Computed values

spin-polarized r²SCAN+rVV10 on geometries relaxed without spin predicts that a polar Pca2_1 HfO2(001) slab between the Ti faces of two TiN(111) electrodes shorted together (8 cation planes thick, rock-salt TiN strained to fit the film, abrupt single-domain model, polarization counted from cubic fluorite, with 1 O removed for each outermost cation at its top interface, polarized toward the top interface) (remark: the same calculation in HSE06 missed its lab check; electrons in the film probably pin an interface's barrier) has an electron barrier (interface that the polarization points away from) of 1.00 eV, an electron barrier (interface that the polarization points toward) of 0.27 eV, a hole barrier (interface that the polarization points away from) of 3.93 eV and a hole barrier (interface that the polarization points toward) of 4.65 eV.